Relaxed structures from a DFT study of the reaction MoO2I2* → MoO2I* + I* on Mo(110) precovered with 10.7 NH per nm²

They can include metastable forms and reference structures, such as a clean host or a free molecule. Learned potentials proposed many of the starting structures, and made any amorphous part.

A slab (H12Mo64N12), relaxed in rev-vdW-DF2 with the first 32 atoms held:
88
Lattice="10.9074 0 0 -3.6358 10.2836 0 0 0 25" pbc="T T F"
Mo 0 0 6
Mo 2.727 0 6
Mo 5.454 0 6
Mo 8.181 0 6
Mo -0.909 2.571 6
Mo 1.818 2.571 6
Mo 4.545 2.571 6
Mo 7.272 2.571 6
Mo -1.818 5.142 6
Mo 0.909 5.142 6
Mo 3.636 5.142 6
Mo 6.363 5.142 6
Mo -2.727 7.713 6
Mo 0 7.713 6
Mo 2.727 7.713 6
Mo 5.454 7.713 6
Mo 0.909 1.285 8.226
Mo 3.636 1.285 8.226
Mo 6.363 1.285 8.226
Mo 9.089 1.285 8.226
Mo 0 3.856 8.226
Mo 2.727 3.856 8.226
Mo 5.454 3.856 8.226
Mo 8.181 3.856 8.226
Mo -0.909 6.427 8.226
Mo 1.818 6.427 8.226
Mo 4.545 6.427 8.226
Mo 7.272 6.427 8.226
Mo -1.818 8.998 8.226
Mo 0.909 8.998 8.226
Mo 3.636 8.998 8.226
Mo 6.363 8.998 8.226
Mo 5.438 0.003 10.449
Mo 10.876 0.022 10.409
Mo 8.156 0.068 10.443
Mo 7.251 2.638 10.442
Mo 6.347 5.22 10.435
Mo -2.723 7.737 10.447
Mo 0.028 7.661 10.429
Mo 2.705 7.747 10.442
Mo 4.501 2.572 10.5
Mo 9.985 2.575 10.452
Mo 0.919 5.096 10.499
Mo -1.812 5.162 10.476
Mo 3.582 5.169 10.491
Mo 5.439 7.794 10.453
Mo -0.9 10.226 10.468
Mo 1.827 2.525 10.56
Mo -1.839 8.858 12.549
Mo 5.34 4.244 12.642
Mo 0.907 1.14 12.702
Mo 6.293 1.655 12.672
Mo -1.037 6.37 12.663
Mo 7.135 6.499 12.718
Mo 4.384 6.839 12.663
Mo 0.968 8.581 12.72
Mo 6.31 9.054 12.706
Mo 3.514 9.39 12.678
Mo 3.764 0.891 12.758
Mo 9.058 1.365 12.77
Mo -0.086 3.757 12.769
Mo 8.065 3.937 12.763
Mo 1.845 5.956 12.805
Mo 2.798 3.392 12.969
N 4.709 2.589 13.749
N 3.759 5.151 13.716
N 2.689 7.686 13.748
N 1.823 10.248 13.76
N -0.363 2.069 13.999
N 7.714 2.321 14.021
N -1.367 4.818 13.977
N 6.756 4.922 13.993
N 5.879 7.481 13.976
N 5.01 10.01 13.979
N 2.325 1.611 14.063
N 1.349 4.375 14.094
H 3.723 5.191 14.746
H 4.727 2.541 14.778
H 2.73 7.724 14.778
H 1.877 10.215 14.79
H -0.323 2.108 15.025
H 7.7 2.342 15.048
H -1.415 4.86 15.002
H 6.702 4.968 15.017
H 5.819 7.501 15.001
H 4.996 10.005 15.006
H 2.209 1.627 15.084
H 1.182 4.383 15.109
